Crystal  Space group  Case  Functional  Result
Mn6SSe4Te  P3m1  on the lattice of Zn6SSe4Te  GGA-PBEsol  magnetic moment 2.35 Bohr magnetons per atom
NiIrGe₂  P2₁/c, monoclinic  (001)-plane biaxial strain: -0.75%  r²SCAN  average volume per atom 14.4 Å³/atom
monoclinic GdNbO₄  -  -  HSE  largest atomic spin magnetic moment 6.940 μB
Y₄Co₂InGa₃  Cm, monoclinic  -1.5% [010] uniaxial strain  r²SCAN  longest Co–neighbour distance in the first coordination sphere 3.059 Å